## MgZn₄S₄Te in R3m
DFT-PBEsol results
hole effective mass (harmonic mean over directions): 0.280 m_0
G_VRH: 27.08 GPa
Hill Young's modulus EH: 71.43 GPa
C11: 105.8 GPa
C12: 49.36 GPa

## CaNbB4, (11-20) film, about 8 Å thick, with Mg for the outermost Ca
DFT-PBEsol results
average DOS within approximately ±0.2 eV of the Fermi level: 0.431 states/eV per atom